Relaxed structures from a DFT study of Ni on Si's site at the C core of the 90° Shockley partial in SiC (F-43m)

They can include metastable forms and reference structures, such as a clean host or a free molecule. Learned potentials proposed many of the starting structures, and made any amorphous part.

The defect in the dipole's cell (C288NiSi287, net moment 2 μB), relaxed in r2SCAN:
576
Lattice="15.0888 -15.1411 0.0158 16.9147 15.1411 -0.0209 0 0 12.3218" pbc="T T T"
C 15.704 -12.929 0.018
Si 17.455 -12.287 0.017
C 12.052 -10.416 0.017
C 17.392 -10.4 0.011
Si 13.834 -9.781 0.015
C 8.442 -7.881 0.02
C 13.822 -7.885 0.01
Si 15.607 -7.256 0.007
Si 10.241 -7.241 0.008
C 15.645 -5.365 0.005
C 20.925 -5.385 0.002
Si 22.696 -4.792 0.017
Si 6.601 -4.694 0.014
Si 12.091 -4.716 0.003
C 22.744 -2.909 0.014
C 27.844 -2.914 0.005
C 6.525 -2.803 0.009
C 12.196 -2.824 0.001
Si 2.875 -2.196 0.015
Si 14.034 -2.198 0.002
C 2.614 -0.309 0.038
C 14.294 -0.314 0.002
Si 0.807 0.32 0.011
Si 6.05 0.361 0.02
C 16.277 2.211 -0.005
C 27.26 2.165 0.009
Si 29.039 2.829 0.005
Si 12.823 2.899 -0.002
C 18.153 4.732 -0.002
C 23.546 4.682 0.027
C 12.866 4.765 0.003
Si 25.349 5.331 0.008
Si 14.629 5.377 0
Si 19.949 5.354 0.003
C 9.339 7.241 -0.006
C 14.636 7.254 0.002
C 19.966 7.252 0.002
Si 11.103 7.852 0.016
Si 16.401 7.885 -0.003
Si 21.755 7.888 0.008
C 11.081 9.715 0.042
C 16.366 9.769 -0.007
C 21.731 9.79 -0.001
Si 12.826 10.356 0.003
Si 18.129 10.407 -0.006
C 18.033 12.296 -0.012
Si 14.469 12.904 -0.012
Si 10.914 0.501 0.138
Si 23.537 2.756 0.057
Si 24.507 -2.337 0.153
C 25.031 -0.514 0.552
C 26.487 -0.533 1.183
Si 8.813 0.505 1.167
C 20.03 -10.368 1.532
C 16.489 -7.888 1.547
C 21.775 -7.883 1.536
Si 18.26 -7.253 1.544
Si 23.545 -7.295 1.547
C 12.966 -5.354 1.549
C 18.292 -5.371 1.542
C 7.55 -5.296 1.55
Si 20.066 -4.756 1.542
Si 9.368 -4.66 1.511
Si 14.772 -4.731 1.546
C 20.149 -2.871 1.535
C 14.88 -2.838 1.547
C 9.411 -2.732 1.45
Si 21.923 -2.275 1.547
Si 11.339 -2.151 1.527
Si 16.697 -2.205 1.537
C 22.169 -0.384 1.48
C 16.937 -0.319 1.523
Si 18.762 0.31 1.494
Si 30.155 0.3 1.532
C 3.259 2.227 1.538
C 13.647 2.22 1.539
C 18.959 2.198 1.525
C 8.448 2.319 1.467
Si 15.424 2.849 1.538
Si 20.793 2.804 1.529
Si 4.981 2.903 1.519
Si 10.199 2.947 1.524
C 15.495 4.736 1.54
C 20.845 4.709 1.541
C 26.239 4.664 1.545
C 10.219 4.795 1.537
Si 6.696 5.401 1.507
Si 11.988 5.381 1.542
Si 17.274 5.367 1.538
C 17.291 7.257 1.539
C 22.667 7.253 1.55
Si 13.748 7.871 1.543
Si 19.071 7.89 1.54
C 13.716 9.746 1.543
C 19.042 9.786 1.537
Si 15.467 10.387 1.533
Si 20.821 10.431 1.537
C 15.378 12.266 1.52
Si 17.111 12.925 1.527
C 16.886 14.816 1.525
C 13.04 -12.946 1.561
Si 14.806 -12.304 1.56
C 14.733 -10.412 1.554
Si 11.127 -9.811 1.559
Si 16.502 -9.775 1.551
C 11.129 -7.89 1.551
Si 12.928 -7.257 1.551
Si 7.544 -7.229 1.562
C 23.541 -5.447 1.554
Si 25.29 -4.838 1.619
C 3.826 -2.814 1.558
Si 26.955 -2.324 1.555
Si 5.61 -2.144 1.571
C 5.336 -0.257 1.616
C 11.757 -0.299 1.589
Si 3.479 0.342 1.569
Si 13.5 0.328 1.557
C 24.371 2.101 1.646
Si 26.25 2.708 1.563
Si 22.652 5.33 1.566
C 11.988 7.244 1.553
C 25.255 -2.996 1.703
Si 23.918 0.229 1.852
C 9.092 -0.276 2.894
Ni 27.38 0.249 2.868
Si 8.601 -2.103 3.023
Si 21.342 0.269 3.012
Si 7.577 2.947 3.015
C 7.579 4.802 3.042
C 15.712 -12.931 3.096
Si 17.462 -12.289 3.097
C 12.041 -10.435 3.097
C 17.394 -10.404 3.09
Si 13.829 -9.792 3.093
Si 19.148 -9.762 3.082
C 8.441 -7.881 3.099
C 13.82 -7.893 3.089
C 19.132 -7.889 3.083
Si 15.606 -7.26 3.087
Si 20.896 -7.274 3.078
Si 10.236 -7.231 3.087
C 15.645 -5.369 3.084
C 20.906 -5.416 3.082
C 10.257 -5.302 3.073
Si 22.672 -4.844 3.087
Si 12.081 -4.704 3.088
Si 17.432 -4.737 3.082
Si 6.652 -4.636 3.096
C 22.68 -3.017 3.083
C 27.859 -2.901 3.088
C 12.165 -2.805 3.096
C 17.536 -2.849 3.078
C 6.647 -2.668 3.094
Si 2.868 -2.199 3.092
Si 14.025 -2.191 3.089
Si 19.326 -2.224 3.073
C 29.357 -0.392 3.053
C 2.624 -0.309 3.092
C 14.297 -0.308 3.11
C 19.548 -0.336 3.052
Si 0.82 0.318 3.08
Si 10.864 0.347 3.091
Si 16.104 0.323 3.083
C 11.014 2.238 3.059
C 16.284 2.211 3.075
C 21.656 2.157 3.092
C 27.198 2.202 3.107
C 5.822 2.352 3.071
Si 18.085 2.84 3.07
Si 29.017 2.786 3.082
Si 12.789 2.855 3.074
C 12.846 4.735 3.081
C 18.158 4.734 3.076
C 23.544 4.682 3.127
Si 25.35 5.331 3.091
Si 9.342 5.4 3.072
Si 14.618 5.362 3.079
Si 19.955 5.358 3.08
C 14.629 7.243 3.082
C 9.339 7.254 3.079
C 19.977 7.264 3.08
Si 11.108 7.848 3.098
Si 16.397 7.88 3.079
Si 21.771 7.906 3.086
C 11.093 9.702 3.123
C 16.362 9.765 3.076
C 21.763 9.829 3.078
Si 12.831 10.356 3.087
Si 18.125 10.404 3.075
C 18.028 12.292 3.068
Si 14.493 12.898 3.063
Si 6.014 0.501 3.218
Si 23.528 2.759 3.179
Si 24.362 -2.342 3.256
C 23.854 -0.506 3.714
Si 8.106 0.511 4.252
C 22.312 -0.499 4.395
C 13.038 -12.947 4.637
Si 14.806 -12.305 4.636
C 14.733 -10.413 4.634
C 20.03 -10.363 4.631
Si 11.146 -9.78 4.636
Si 16.502 -9.776 4.63
C 11.14 -7.872 4.627
C 16.488 -7.889 4.627
C 21.78 -7.878 4.619
Si 18.259 -7.256 4.622
Si 23.55 -7.279 4.634
Si 7.543 -7.229 4.64
Si 12.935 -7.249 4.628
C 12.972 -5.352 4.623
C 18.289 -5.376 4.622
C 23.551 -5.421 4.639
C 7.549 -5.299 4.635
Si 20.063 -4.766 4.62
Si 9.365 -4.662 4.625
Si 14.776 -4.73 4.624
C 20.139 -2.892 4.616
C 3.809 -2.832 4.627
C 14.886 -2.841 4.623
C 9.403 -2.733 4.621
Si 21.911 -2.326 4.605
Si 26.989 -2.253 4.61
Si 16.699 -2.205 4.619
Si 5.576 -2.145 4.631
C 16.939 -0.319 4.618
C 26.773 -0.333 4.554
Si 13.436 0.34 4.646
Si 18.741 0.315 4.598
Si 30.163 0.299 4.588
C 3.253 2.228 4.626
C 13.635 2.221 4.619
C 18.947 2.205 4.613
C 8.438 2.321 4.55
Si 15.422 2.846 4.615
Si 20.773 2.821 4.617
Si 4.978 2.909 4.622
Si 10.193 2.902 4.597
C 15.492 4.734 4.619
C 20.838 4.721 4.625
C 26.271 4.729 4.636
C 10.215 4.768 4.607
Si 22.645 5.342 4.648
Si 6.699 5.402 4.593
Si 11.983 5.371 4.623
Si 17.274 5.364 4.617
C 11.987 7.237 4.635
C 17.29 7.253 4.619
C 22.664 7.26 4.631
Si 13.748 7.867 4.624
Si 19.07 7.885 4.62
C 13.719 9.741 4.623
C 19.038 9.778 4.615
Si 15.468 10.388 4.62
Si 20.816 10.422 4.616
C 15.381 12.269 4.613
Si 17.117 12.927 4.609
C 16.905 14.819 4.602
Si 25.309 -4.815 4.676
C 25.297 -2.954 4.726
Si 11.296 -2.153 4.651
C 5.164 -0.283 4.685
C 11.575 -0.269 4.694
Si 3.419 0.334 4.651
C 24.548 2.155 4.74
Si 26.328 2.828 4.658
Si 25.001 0.292 4.919
C 7.826 -0.283 5.963
Si 21.513 0.262 6.039
Si 19.339 -2.221 6.148
Si 8.32 -2.137 6.095
C 19.634 -0.337 6.096
C 29.376 -0.339 6.145
Si 16.093 0.323 6.149
Si 27.592 0.292 6.093
C 21.687 2.161 6.134
C 5.874 2.257 6.147
Si 7.587 2.935 6.103
C 7.579 4.791 6.127
Si 9.344 5.388 6.146
Si 14.481 12.907 6.148
C 15.71 -12.928 6.179
Si 17.458 -12.286 6.177
C 12.055 -10.41 6.178
C 17.395 -10.398 6.171
Si 13.837 -9.777 6.175
Si 19.148 -9.743 6.164
C 8.44 -7.873 6.183
C 13.824 -7.882 6.17
C 19.138 -7.869 6.163
Si 15.609 -7.254 6.168
Si 20.908 -7.253 6.16
Si 10.241 -7.238 6.168
C 15.646 -5.363 6.166
C 20.931 -5.38 6.163
C 10.272 -5.326 6.153
Si 22.704 -4.784 6.178
Si 6.601 -4.693 6.175
Si 12.091 -4.714 6.163
Si 17.434 -4.734 6.162
C 22.761 -2.898 6.175
C 27.853 -2.909 6.159
C 6.525 -2.802 6.17
C 12.196 -2.823 6.162
C 17.54 -2.845 6.159
Si 2.878 -2.196 6.177
Si 14.034 -2.197 6.162
C 2.622 -0.309 6.201
C 14.294 -0.314 6.163
Si 0.819 0.32 6.176
Si 6.051 0.362 6.181
C 16.277 2.211 6.156
C 27.269 2.177 6.183
C 11.071 2.347 6.153
Si 18.078 2.842 6.152
Si 23.537 2.764 6.225
Si 29.047 2.836 6.165
Si 12.823 2.899 6.159
C 18.153 4.733 6.159
C 23.545 4.688 6.191
C 12.867 4.765 6.164
Si 25.346 5.343 6.175
Si 14.629 5.377 6.161
Si 19.949 5.355 6.164
C 9.341 7.244 6.155
C 14.637 7.255 6.164
C 19.967 7.253 6.163
Si 11.105 7.856 6.176
Si 16.402 7.885 6.161
Si 21.755 7.889 6.169
C 11.084 9.721 6.201
C 16.367 9.769 6.16
C 21.732 9.79 6.159
Si 12.831 10.359 6.159
Si 18.13 10.407 6.157
C 18.036 12.295 6.153
Si 24.532 -2.314 6.316
Si 10.914 0.501 6.299
C 25.067 -0.493 6.737
Si 8.813 0.506 7.328
C 26.601 -0.488 7.466
C 9.411 -2.731 7.611
C 22.172 -0.38 7.636
C 8.448 2.32 7.627
C 13.054 -12.933 7.718
Si 14.816 -12.295 7.718
C 14.739 -10.405 7.714
C 20.031 -10.367 7.693
Si 11.131 -9.8 7.719
Si 16.507 -9.771 7.711
C 11.13 -7.883 7.712
C 16.492 -7.884 7.708
C 21.777 -7.881 7.697
Si 12.931 -7.252 7.711
Si 18.263 -7.251 7.704
Si 23.548 -7.292 7.708
Si 7.543 -7.225 7.724
C 12.967 -5.351 7.71
C 18.294 -5.369 7.702
C 23.545 -5.444 7.714
C 7.55 -5.293 7.712
Si 20.069 -4.753 7.702
Si 9.368 -4.659 7.672
Si 14.773 -4.729 7.707
C 20.153 -2.869 7.694
C 3.827 -2.813 7.721
C 14.88 -2.836 7.707
Si 21.928 -2.271 7.704
Si 26.971 -2.323 7.706
Si 11.339 -2.151 7.688
Si 16.697 -2.204 7.697
Si 5.611 -2.143 7.733
C 16.936 -0.318 7.684
Si 3.483 0.343 7.731
Si 13.5 0.328 7.718
Si 18.761 0.311 7.654
Si 30.184 0.313 7.686
C 3.261 2.229 7.699
C 13.647 2.22 7.7
C 18.959 2.199 7.686
Si 26.269 2.738 7.721
Si 15.424 2.85 7.699
Si 20.792 2.806 7.691
Si 4.982 2.904 7.68
Si 10.2 2.948 7.685
C 15.495 4.737 7.701
C 20.845 4.711 7.702
C 26.241 4.675 7.706
C 10.219 4.796 7.697
Si 22.651 5.333 7.729
Si 6.697 5.402 7.668
Si 11.989 5.382 7.703
Si 17.275 5.367 7.7
C 11.989 7.246 7.713
C 17.291 7.257 7.702
C 22.666 7.256 7.712
Si 13.748 7.875 7.704
Si 19.072 7.89 7.702
C 13.715 9.752 7.705
C 19.043 9.786 7.7
Si 15.466 10.394 7.698
Si 20.822 10.431 7.699
C 15.375 12.279 7.69
Si 17.113 12.929 7.69
C 16.894 14.82 7.69
Si 25.294 -4.833 7.779
C 5.338 -0.256 7.779
C 11.756 -0.299 7.75
C 24.382 2.112 7.812
C 25.268 -2.988 7.863
Si 23.921 0.237 8.005
C 9.091 -0.276 9.055
Si 27.406 0.272 9.115
Si 19.149 -9.761 9.243
C 13.824 -7.886 9.25
C 19.132 -7.888 9.243
Si 15.608 -7.256 9.247
Si 20.896 -7.275 9.239
Si 10.236 -7.229 9.249
C 15.647 -5.366 9.245
C 20.905 -5.417 9.242
C 10.257 -5.301 9.234
Si 22.671 -4.846 9.247
Si 12.082 -4.703 9.249
Si 17.432 -4.736 9.242
C 22.678 -3.02 9.241
C 17.536 -2.848 9.238
Si 19.327 -2.224 9.232
Si 8.601 -2.103 9.184
C 19.548 -0.335 9.211
C 29.281 -0.334 9.18
Si 0.824 0.322 9.241
Si 16.104 0.323 9.244
Si 21.342 0.269 9.169
C 11.014 2.238 9.22
C 16.284 2.211 9.236
C 27.243 2.169 9.23
C 5.822 2.352 9.232
Si 18.085 2.84 9.231
Si 29.033 2.822 9.23
Si 7.578 2.947 9.177
Si 12.789 2.855 9.235
C 12.846 4.736 9.242
C 18.158 4.733 9.237
C 7.579 4.802 9.203
Si 9.342 5.4 9.233
Si 14.618 5.363 9.24
Si 19.955 5.358 9.242
C 14.629 7.245 9.243
C 9.339 7.253 9.24
C 19.977 7.264 9.241
Si 16.397 7.881 9.241
Si 21.771 7.907 9.248
C 16.361 9.769 9.238
C 21.763 9.83 9.239
Si 18.125 10.405 9.237
C 18.027 12.294 9.231
Si 14.467 12.918 9.219
C 15.714 -12.927 9.258
Si 17.464 -12.287 9.259
C 12.05 -10.42 9.256
C 17.395 -10.402 9.251
Si 13.834 -9.782 9.253
C 8.441 -7.88 9.261
Si 6.653 -4.635 9.258
C 27.849 -2.9 9.258
C 12.165 -2.805 9.257
C 6.647 -2.668 9.256
Si 2.868 -2.198 9.255
Si 14.025 -2.191 9.25
C 2.625 -0.307 9.255
C 14.297 -0.308 9.271
Si 10.864 0.347 9.252
C 21.656 2.157 9.252
Si 23.529 2.76 9.34
C 23.544 4.684 9.289
Si 25.35 5.333 9.252
Si 11.107 7.849 9.259
C 11.091 9.702 9.284
Si 12.828 10.361 9.251
Si 24.359 -2.346 9.414
Si 6.014 0.501 9.38
C 23.844 -0.514 9.859
Si 8.106 0.511 10.414
C 22.307 -0.504 10.552
C 26.727 -0.373 10.688
Si 30.149 0.308 10.744
C 8.438 2.321 10.711
C 13.035 -12.939 10.794
Si 14.806 -12.302 10.796
C 14.733 -10.411 10.794
C 20.028 -10.364 10.793
Si 11.148 -9.781 10.796
Si 16.502 -9.776 10.791
C 11.139 -7.873 10.788
C 16.488 -7.889 10.788
C 21.777 -7.881 10.78
Si 18.258 -7.256 10.783
Si 23.547 -7.284 10.795
Si 7.543 -7.23 10.801
Si 12.935 -7.249 10.789
C 12.972 -5.352 10.784
C 18.287 -5.377 10.783
C 23.544 -5.429 10.801
C 7.55 -5.299 10.797
Si 20.06 -4.768 10.78
Si 25.301 -4.826 10.838
Si 9.365 -4.662 10.787
Si 14.776 -4.73 10.785
C 20.135 -2.894 10.775
C 3.808 -2.832 10.788
C 14.886 -2.841 10.784
C 9.403 -2.734 10.782
Si 21.906 -2.331 10.762
Si 26.959 -2.266 10.788
Si 11.296 -2.154 10.813
Si 16.699 -2.205 10.779
Si 5.576 -2.145 10.793
C 5.163 -0.283 10.847
C 16.94 -0.32 10.779
Si 3.418 0.335 10.813
Si 13.436 0.34 10.807
Si 18.743 0.314 10.758
C 3.252 2.228 10.788
C 13.635 2.222 10.78
C 18.947 2.204 10.774
Si 15.422 2.846 10.775
Si 20.772 2.819 10.777
Si 26.335 2.811 10.8
Si 4.977 2.909 10.784
Si 10.194 2.902 10.758
C 15.492 4.734 10.779
C 20.838 4.72 10.786
C 26.276 4.714 10.786
C 10.215 4.768 10.768
Si 22.645 5.342 10.809
Si 6.698 5.399 10.754
Si 11.983 5.371 10.784
Si 17.274 5.363 10.778
C 11.986 7.237 10.795
C 17.29 7.253 10.779
C 22.664 7.26 10.793
Si 13.747 7.868 10.785
Si 19.07 7.885 10.781
C 13.715 9.743 10.785
C 19.038 9.778 10.776
Si 15.463 10.395 10.777
Si 20.816 10.422 10.777
C 15.369 12.285 10.766
Si 17.11 12.93 10.768
C 16.886 14.823 10.753
C 25.277 -2.973 10.89
C 11.575 -0.269 10.855
C 24.551 2.143 10.893
Si 24.975 0.259 11.079
C 7.825 -0.284 12.124
Si 21.513 0.259 12.2
Si 27.559 0.279 12.226
Si 19.146 -9.745 12.325
C 19.135 -7.872 12.324
Si 20.904 -7.257 12.321
C 10.272 -5.328 12.315
Si 17.432 -4.736 12.323
C 17.539 -2.846 12.32
Si 19.337 -2.222 12.309
Si 8.32 -2.137 12.256
C 19.635 -0.34 12.258
C 29.347 -0.343 12.299
Si 16.093 0.322 12.31
C 21.686 2.157 12.292
C 5.873 2.256 12.308
C 11.071 2.346 12.314
Si 18.079 2.842 12.313
Si 7.587 2.934 12.264
C 7.578 4.79 12.289
Si 9.343 5.387 12.307
